DFT results

Task: estimate the r2SCAN+rVV10 result for C4H4Br2N2 [P-1, triclinic].
Answer: nearest neighbours (C–H) 1.08 Å, nearest neighbours (C–N) 1.32 Å and nearest neighbours (C–Br) 1.85 Å

Q: What does r2SCAN+rVV10 give for C7H4S3 [C2/c, monoclinic]?
A: The nearest neighbours (C–H) is 1.08 Å, the nearest neighbours (C–C) is 1.38 Å and the nearest neighbours (C–S) is 1.66 Å.